{"compound": "potassium rhodium telluride (KRh2Te2)", "space_group": "I4/mmm", "method": "r2SCAN", "density [g/cm³]": 6.58, "cohesive energy [eV/atom]": 3.78, "states at Fermi level [per eV per atom]": 0.75}
{"compound": "UO(OH)Cl·H2O", "space_group": "P1", "method": "r²SCAN+rVV10", "computed band gap [eV]": 0.69}